Crystal  System  Method  Remark  Result
N_O defect near the interface of SiO$_{2}$ with the polar faces of GaN  0.7 Å into the amorphous SiO2 from interface 1, the Ga face, (0001), of GaN against SiO2, at a site bonded to 2 Ga + 1 Si  HSE06  one site in one model; this method missed its lab check  thermodynamic charge transition level ε(+1/0) referenced to the GaN valence band maximum 0.80 eV; (+1/0) charge transition level below the CBM of GaN 2.41 eV; E(+1/0) − E$_{V}$, with E$_{V}$ of amorphous SiO$_{2}$ 1.84 eV; (+1/0) charge transition level below the CBM of amorphous SiO$_{2}$ 5.63 eV; thermodynamic charge transition level ε(0/-1) referenced to the GaN valence band maximum 1.94 eV; (0/-1) charge transition level below the CBM of GaN 1.27 eV
O vacancy with added NH near the interface of Al2SiO5 on GaN(0001)  0.8 Å into the amorphous Al2SiO5 from interface 1, the Ga face, (0001), of GaN against Al2SiO5  HSE06  one site in one model; a metastable level; this method missed its lab check  thermodynamic charge transition level ε(+2/+1) referenced to the GaN valence band maximum 1.58 eV; thermodynamic charge transition level ε(+1/0) referenced to the GaN valence band maximum 0.72 eV
V_N–H pair near the HfO$_{2}$/GaN(0001) heterointerface  1.5 Å into the GaN from interface 1, the Ga face, (0001), of GaN against HfO2  HSE06  one site in one model; one charge is only metastable; includes a wider rearrangement of the stack; its depth differs with its charge; this method missed its lab check  thermodynamic charge transition level ε(0/-1) referenced to the GaN valence band maximum 3.43 eV; thermodynamic charge transition level ε(0/-2) referenced to the GaN valence band maximum 3.30 eV
N vacancy near the Si$_{3}$N$_{4}$/GaN interface, polar faces of GaN  6.0 Å into the GaN from interface 2, the N face, (000-1), of GaN against Si3N4, at a site bonded to 4 Ga  r2SCAN  one site in one model; the same calculation in HSE06 missed its lab check  thermodynamic charge transition level ε(+1/0) referenced to the GaN valence band maximum 2.30 eV